Calculated properties

Pd1 Se1 in R-3m by r²SCAN → incompressibility 56 GPa
Al1 Cr1 Re5 V3 in I4/mmm by r²SCAN → net spin moment 0.0 μB per atom
Ge1 O6 Ta2 in Cc by HSE06 → calculated Eg 3.4 eV
F5 Na1 O1 Y2 in I-4m2 by r²SCAN → incompressibility 90 GPa